DFT results

| Formula | Space group | System | Method | Remark | Result |
|---|---|---|---|---|---|
| CuAu-I ordered In0.5Ga0.5As | No. 115 | Ga-site Rh (Rh_Ga), overall spin moment 1 μB when the defect charge is +1, 2 μB when it is 0 | DFT-HSE06 | the spin is unsure | (+/0) thermodynamic transition level above the valence band edge 0.24 eV; (+/0) thermodynamic transition level below the conduction band edge 0.39 eV |
| interstitial H near the a-ZrO2/a-Al2O3 interface | - | amorphous ZrO2 layer, 1.6 Å away from interface 2, bonded to 1 oxygen when the charge is +1 and to 2 zirconium when it is -1, Fermi level at the top of the valence band of amorphous ZrO2, with respect to H2 molecules | DFT-HSE06 | one site in one model; the H stays a proton, with its electrons on the stack's own atoms; not checked against measurements | defect formation energy in charge state 0 1.89 eV |
| gas-phase dissociation Zr(vinyl)(NMe2)3 → Zr(vinyl)(NMe2)2 + NMe2 | - | - | r2SCAN-D4//ωB97X-D3(BJ) | not checked against measurements | bond dissociation energy D_0 3.50 eV |
| adsorbed Al(C2H5)3 splitting into adsorbed Al(C2H5)2 and C2H5 on the η2-CuAl(001) slab (Al/Cu-terminated, axes b < c < a) | - | - | r2SCAN+rVV10//rev-vdW-DF2 | the same calculation in rev-vdW-DF2 missed its lab check; the saddle has no imaginary mode on a rigid slab | activation energy from the adsorbed reactant 0.05 eV; energy of the activated complex relative to the reactant in the gas phase -1.69 eV |
| GaAs | No. 216 | As replacing Ga at a full screw dislocation, Burgers vector 1/2⟨110⟩, line along ⟨110⟩, core structure: glide set, reconstructed with a double period, one defect per 16.0 Å of line | DFT-r2SCAN | - | As nearest-neighbour distance at the dislocation core (q = 0) 2.45 Å; Löwdin atomic charge of As at the dislocation core (defect charge state 0) 0.17 e; distance from the dislocation core center to the most stable site, q = 0 1.2 Å; Voronoi excess volume, before segregation, of its most favourable core site at charge 0 5.3 % |
| amorphous 2:3:1 indium-gallium-zinc oxide | - | O atom (bonded to 1 In and 2 Ga; to 1 In and 2 Zn without the defect; 2.78 Å from the defect) at interstitial H (charge -1; as H on metal; nearest metals Zn at 1.6 Å, Zn at 1.8 Å, In at 2.6 Å, Ga at 3.1 Å and Ga at 3.4 Å) | DFT-r2SCAN | not checked against measurements; a learned potential made the glass; usually not the lowest form at this charge; includes a lasting rearrangement of the glass; without the cell's charged background, about 0.2 eV higher per unit of positive charge; with the core hole its sign may differ | ΔE_B(O 1s, initial state) with respect to the pristine-film O average -0.51 eV; initial-state contribution to the O 1s binding energy shift, referenced to the same atom with no defect present -0.20 eV |
| m-ZrO2 | - | Zr-site Rh (Rh_Zr), charge +1, spin 1, about C1 symmetry, nucleus: O with 4 Zr at 2.14 to 2.29 Å, 3.71 Å from the atom with the most spin | PBEsol on HSE06 geometries | - | isotropic ¹⁷O hyperfine constant A_iso -2.12 MHz; uniaxial hyperfine constant b of the oxygen-17 nucleus (A∥ = a + 2b) -1.40 MHz; nuclear quadrupole coupling constant of ¹⁷O -0.86 MHz; site spin magnetisation (Voronoi-cell integration) 0.019 electrons |
| monoclinic HfO2(-111) fluorinated to 18.3 F atoms/nm² | - | Cl atom (bonded to Ti, and to Hf of the surface) of intact adsorbed TiCl4, at a coverage of 0.76/nm² | r2SCAN+rVV10 | the surface is metastable, as it has a lower form; partly dissociated, with a bond stretched by over 18%; a bond of the surface opens | d(Cl–Ti) 2.73 Å; Cl–Hf bond length to the surface 2.46 Å; height along the surface normal, measured from the adsorbate-free slab's topmost heavy atom 0.2 Å |
| the aqueous cleavage of the Ti-N bond of Ti(OOH)(OH)2-NHTi(OH)3 (a cluster model of titanium nitride in peroxide) by HO2⁻ (keeping its O-O bond) | - | 3 further explicit waters, etchant at 1 mol/L, a path on which the metal first binds the new group | ωB97M-V/C-PCM//B3LYP-D4 | this method missed its lab check; includes the metal's uptake of water; the metal may hold too few waters; forms with a further bridge, which can be much lower, were left out | Gibbs energy of I4 with respect to the separated reactants at 25 °C, intact-bond species with a new non-water group on the metal -124.1 kJ/mol; ΔG_TS4 relative to the sum of the isolated reactants (Ti-N scission, T = 25 °C) -90.7 kJ/mol; Gibbs free energy change from the separated reactants to the product complex at 25 °C -168.8 kJ/mol |
| an O vacancy near the interface of amorphous La2O3 on amorphous HfO2 | - | 5.4 Å into the amorphous HfO2 from interface 1, at a site bonded to 3 Hf | HISS | one site in one model; a metastable level in HSE06; the carrier is trapped on other atoms nearby; the same calculation in HSE06 missed its lab check | thermodynamic transition level ε(-1/-2) relative to the valence band maximum of amorphous La2O3 4.21 eV |
| V_O+S near the SiO2/4H-SiC polar-face interfaces | - | 0.7 Å deep in amorphous SiO2 measured from interface 2, SiO2 on the (000-1) C face of 4H-SiC | DFT-HSE06 | one site in one model; one charge is only metastable; this method missed its lab check | E_t − E_v (0/-1), 4H-SiC 4.26 eV; E_t − E_v (0/-2), 4H-SiC 4.01 eV; E_t − E_v (-1/-2), 4H-SiC 3.75 eV |
| SiGe (F-43m) with 6.25% of the Ge atoms replaced by Se (1.5×10²¹ cm⁻³) | - | chemically ordered alloy, periodic neutral impurities, r2SCAN lattice of the undoped host, spin-orbit coupling neglected | HSE06 on r2SCAN geometries | not checked against measurements | computed E_g (undoped host) 1.091 eV |
| SiBr3N(CH3)2* dissociation to SiBr2N(CH3)2* and Br* on Mo/Si-terminated t-MoSi2(110) | - | - | rev-vdW-DF2 | this method missed its lab check; further bonds break past the saddle | energy of the activated complex relative to the reactant in the gas phase -2.13 eV |
| ordered Ga0.25Al0.75P | No. 215 | Ga-site Ca (Ca_Ga), alloy with an ordered atomic arrangement | DFT-HSE06 | a further charge may be stable; not checked against measurements | most positive stable charge state 0.00 e; lowest charge state that is stable -1 e |
| hafnon (HfSiO4) | - | interstitial Al (Al_i) diffusion, path: the lowest for long-range travel, charge +1 | DFT-r2SCAN | a rival form or path lies close; not checked against measurements | migration energy E_m at ΔV/V_0 = -1.5% (hydrostatic) 1.738 eV; migration energy E_m at ΔV/V_0 = +1.5% (hydrostatic) 1.808 eV; hopping barrier for (001) biaxial strain of -2% 1.774 eV; hopping barrier for (001) biaxial strain of +2% 1.768 eV; lowest migration barrier over all orientations with uniaxial stress along [100] giving -1% strain 1.770 eV; lowest migration barrier over all orientations with uniaxial stress along [100] giving +1% strain 1.768 eV |
| gas-phase reaction Ru(dmpd)2 + Si(OH)(NH2)3 → Ru(OSi(NH2)3)(dmpd) + Hdmpd | - | second reactant: a molecular model of a silanol on nitride; surface modeled: silicon nitride; Hdmpd: 2,4-dimethyl-1,3-pentadiene, dmpd: 2,4-dimethylpentadienyl | transition-state theory with Eckart tunneling on ωB97M-V//ωB97X-D3(BJ) | not checked against measurements | log10 of the high-pressure-limit rate constant (cm³ molecule⁻¹ s⁻¹) at 100 °C -25.5; log10 of the high-pressure-limit rate constant (cm³ molecule⁻¹ s⁻¹) at 200 °C -23.5; log10 of the high-pressure-limit rate constant (cm³ molecule⁻¹ s⁻¹) at 300 °C -22.3; log10 of the high-pressure-limit rate constant (cm³ molecule⁻¹ s⁻¹) at 400 °C -21.3 |